Computed values

| Compound | Symmetry | Theory | Result |
|---|---|---|---|
| Ce2CmO6 | P-3m1 | r²SCAN | volume 13.3 Å³ per atom |
| Fe1 Nb4 Ru5 | C2/m | r²SCAN | energy of formation -0.22 eV per atom |
| Ca1 Mn1 P1 Zn1 | P4/nmm | r²SCAN | bulk modulus 50 GPa |
| Cu1 Ge1 Ni4 | C2/m | r²SCAN | electrons per atom (filled shells, Ge 4p) 3.2; band centre from the Fermi level (filled shells, Ge 4p) -4.92 eV |